Calculated properties

According to DFT-PBEsol, an ordered alloy formed by replacing 1 out of every 16 Cu atoms with P in copper in Fm-3m (neutral Cu15P cell of symmetry Im-3m, in tension along [110], other stresses relaxed) has a true stress at 8.8% elongation of 4.48 GPa and a true stress at 10% elongation of 4.08 GPa.